Computed values

α-quartz SiO2(10-10) with 7.6 vicinal silanols per nm², band of the bend of OH bonded to Hf and Si (the lower in wavenumber of 2 such; one mode per cell) at the reacting site after the step O-H* + HfCl4 → O-HfCl3* + HCl, 1.3 nm² cell; rev-vdW-DF2 (remark: such values missed their lab check in r2SCAN+rVV10; the product may have lower forms); ω<sub>harm</sub>: 972 cm^-1